Formula, Space group, Case, Functional, Remark, Result
Ba₂SrY₃Ag₃Sn₃, "Imm2, orthorhombic", biaxially strained by +2% in the (100) plane, HSE, -, volume 30.4 Å³/atom
Ti5Ga6, Cmmm, -, r²SCAN, -, formation energy -0.47 eV/atom
Fe₂Ga₂Te₅, "P3̄m1, trigonal", -, PBEsol+DMFT, not the ground state, largest lasting moment of a d shell in the paramagnet 3.835 μB; largest instantaneous moment of a d shell 3.879 μB
ordered Mg₀.₂Cd₀.₄Hg₀.₄Se, "C222₁, orthorhombic", -, PET-MAD-S 1.6 (machine-learned potential), -, volume 28.7 Å³/atom
W2Fe6SiGe3, I4mm, +2.4% biaxial strain in the (001) plane, PET-OMAD-S (machine-learned potential), -, volume 11.9 Å³/atom
W₃Se₃S₂Te, "Cm, monoclinic", +4.5% shear deformation between [100] and [010], r2SCAN+D3(BJ), -, onset of strong absorption (10 per μm) 1.819 eV; reflectance at 589 nm 39.82 %; refractive index at 589 nm 4.345; extinction coefficient at 589 nm 0.560; refractive index at 193 nm 2.020; extinction coefficient at 193 nm 2.304
Mg₂MnSe₃, "Imm2, orthorhombic", -, GGA-PBEsol, -, electron effective mass 1.78 m_e
BaGe4O9, P321, "+1.6% biaxial strain in the (11-20) plane, other dimensions held", r²SCAN, -, mean distance to the nearest neighbour 1.841 Å; shortest distance from Ge to its first shell of neighbours 1.749 Å; longest distance from Ge to its first shell of neighbours 1.917 Å
Hf3Zr2N4, C2/m, at 2.5 GPa, MS-B86bl, -, density of states within about 0.2 eV of the Fermi level 0.349 states/eV per atom
C₁₂H₁₄MnN₄O₁₄, "P1̄, triclinic", -, HSE, -, magnetic moment 0.11 μB/atom
CaOF, "C2/m, monoclinic", biaxially strained by +3.6% in the (001) plane, r²SCAN, -, electron effective mass 1.28 m_e
YSc₂Ga₃N₆, "Cm, monoclinic", -, r²SCAN, -, electron effective mass 0.45 m_e